First-principles data

cubic CdRhPdZn [F-43m] | DFT (PBEsol) | volume: 14.8 Å³ per atom
CsRbHOF [Cm] | HSE06+BSE | binding energy of the lowest direct exciton: 1.410 eV | energy of the lowest bright exciton: 3.704 eV | refractive index at 589 nm with excitons: 1.638
monoclinic In<sub>2</sub>S<sub>3</sub> [C2/m], +3% biaxial strain in the (001) plane | DFT (PBEsol) | lowest optical phonon at the zone centre (negative if imaginary): 22.69 cm⁻¹
rhombohedral CdMn<sub>2</sub>SnO<sub>6</sub> [R3] | hybrid DFT (HSE06) | volume: 11.5 Å³ per atom